Gd2NiO4 (I4/mmm), (110)-oriented surface, top layer a half layer of O, then Gd2NiO2, from the bulk band edges by HSE06 => E_vac − E_VBM 5.59 eV
La2IrPd3Ga4 (P-4m2), (112)-oriented surface, top layer PdGa, then La2IrPdGa2 by r2SCAN => shift of the outer Pd atoms toward the vacuum, relative to the slab midplane -0.44 Å, shift of the outer Ga atoms toward the vacuum, relative to the slab midplane -0.05 Å
C49 ZrSi2, (021)-oriented surface, top layer Si, then Si and Zr by r2SCAN => E_surf 1.44 J/m²
Ga2SbP (I-42d), P on Sb's site, in the growth that favours it most by r2SCAN with HSE06 band edges => ΔEf(q = 0) with the Fermi energy at the VBM 0.18 eV, ΔEf(q = -2) with the Fermi energy at the VBM 4.38 eV